According to DFT-r2SCAN, Hf8RhPd3 (space group P4/mmm) has a CIE L* of 80, a CIELAB a* (+ red, − green) of 2, a CIE 1976 b* coordinate of 4 and a C* (CIELAB color) of 4.
At the DFT-r2SCAN level, Mg6Ag5In (space group No. 71) shows a CIE L* of 93, a CIELAB a* (+ red, − green) of -1, a CIE 1976 b* coordinate of -1 and a C* (CIELAB color) of 2.
At the DFT-r2SCAN level, Mg6PdAu5 (space group No. 71) shows a CIE L* of 94, a CIELAB a* (+ red, − green) of -1, a CIE 1976 b* coordinate of 1 and a C* (CIELAB color) of 2.
At the DFT-r2SCAN level, Fe2Ge (space group No. 139) shows a CIE L* of 78, a CIELAB a* (+ red, − green) of 1, a CIE 1976 b* coordinate of 2 and a C* (CIELAB color) of 2.
According to DFT-r2SCAN, La2Al3Si (space group No. 25) has a CIE L* of 74, a CIELAB a* (+ red, − green) of 4, a CIE 1976 b* coordinate of 2 and a C* (CIELAB color) of 4.
According to DFT-r2SCAN, VMo15 (space group No. 65) has a CIE L* of 81, a CIELAB a* (+ red, − green) of 1, a CIE 1976 b* coordinate of 0.00 and a C* (CIELAB color) of 1.
According to DFT-r2SCAN, Sr2CaZn9 (space group No. 166) has a CIE L* of 88, a CIELAB a* (+ red, − green) of 2, a CIE 1976 b* coordinate of 11 and a C* (CIELAB color) of 11.
According to DFT-r2SCAN, Ta2WGa2 (space group No. 127) has a CIE L* of 75, a CIELAB a* (+ red, − green) of 0.00, a CIE 1976 b* coordinate of 1 and a C* (CIELAB color) of 1.